Compound & Symmetry & System & Method & Result \\
\hline
Ni2TaS3 & P2_1/m & - & PBEsol+DMFT & calculated electronic band gap 0.0 eV \\
HfTiSb & P4/nmm & neutral Hf vacancy, 24-atom cell & HSE & N(E) within ~0.4 eV of EF 0.524 states/eV per atom \\
Pu3Si2 & P4/mbm & Al(Si), 1-in-12 replacement & GGA-PBEsol & a 7.361 angstrom; cell length c 3.994 angstrom; mean shortest interatomic distance from the doping site 2.448 angstrom; relative variation of the volume per atom 0.387 % \\
TiMg(101) & P4/nmm & d_slab = 8.2 Å & HSE & calculated electronic band gap 0.0 eV \\